Calculations on tris(dimethylamino)silane adsorbed on a full inhibitor layer of butanethiol (bound by BuSH → C4H9S* + ½ H2; 6.1 per nm²) on bare W(110) slab (1.48 nm² cell) with r²SCAN+rVV10 yield a shortest Si–H distance between the molecule and an inhibitor (Si in the molecule, H in the inhibitor) of 3.07 Å, a Si height of the precursor above the pristine layer's top heavy atom of 2.8 Å and a Bader charge of the adsorbate of 0.01 e.

With r²SCAN+rVV10, we obtain for SiH3(NSi2H6) adsorbed on a full inhibitor layer of aniline (bound by aniline → C6H6N* + ½ H2; 4.5 per nm²) on bare TiN(100) (1.78 nm² cell) (remark: its electronic state is in doubt) a shortest Si–H distance between the molecule and an inhibitor (Si in the molecule, H in the inhibitor) of 2.95 Å, a Si height of the precursor above the pristine layer's top heavy atom of 3.2 Å and a Bader charge of the adsorbate of 0.00 e.

Calculations on bis(diethylamino)silane adsorbed on a full inhibitor layer of aniline (bound by aniline → C6H6N* + ½ H2; 5.4 per nm²), less one molecule per cell, on bare Cu(111) slab (1.48 nm² cell) with r²SCAN+rVV10 yield a shortest Si–H distance between the molecule and an inhibitor (Si in the molecule, H in the inhibitor) of 2.89 Å, a Si height of the precursor above the pristine layer's top heavy atom of 2.3 Å and a Bader charge of the adsorbate of 0.01 e.